Calculated properties

aluminum fluoride AlF₃ (I4̄2d, No. 122) by r2SCAN -> E_f -3.79 eV atom⁻¹ [measured: AlF3 (hexagonal, R-3c): formation enthalpy = -1510.4 kJ/mol, or -3.9136 eV/atom (298 K)]
GdAgAu intermetallic (Imm2, No. 44) by r2SCAN -> V/N 22.0 A^3/atom
BaCdGeS4 (I-4) by r2SCAN -> E_f -1.18 eV atom⁻¹
Fe2O(PO4) (C2/c) by a study of an altermagnet's splitting in HSE06 (with PBE+U's k-mesh correction) -> average altermagnetic splitting ⟨ΔE⟩ from HSE06 0.244 eV